[r2SCAN+rVV10] Ni2PdSn4 [C2/m]: density of states within about 0.2 eV of the Fermi level = 0.362 states/eV per atom
[r2SCAN] Co2FePt, slab model of the (100) surface, about 7 Å thick, with Cu for the outermost Fe: calculated band gap = 0.00 eV